First-principles data

Crystal & Case & Method & Remark & Energy shift of the bands in cation layer 1 upon defect formation (E_F set to zero) [eV] & Energy shift of the bands in cation layer 2 upon defect formation (E_F set to zero) [eV] & Energy shift of the bands in cation layer 3 upon defect formation (E_F set to zero) [eV] & Energy shift of the bands in cation layer 4 upon defect formation (E_F set to zero) [eV] & Energy shift of the bands in cation layer 5 upon defect formation (E_F set to zero) [eV] & Energy shift of the bands in cation layer 6 upon defect formation (E_F set to zero) [eV] \\
\hline
a shorted capacitor of wurtzite Al0.67Sc0.33N (0001) between Pt(111) electrodes & 8 cation planes thick, ordered alloy with zigzag chains of the rarer cation, fcc Pt strained to fit the film, abrupt single-domain model, polarized from bottom to top, with one added H atom in the layer of cation plane 2 from the bottom, one per 55 Å², neutral cell, planes counted from the interface that the polarization points away from & r2SCAN+rVV10 & not checked against measurements & -0.22 & -0.57 & -0.41 & -0.36 & -0.29 & -0.20 \\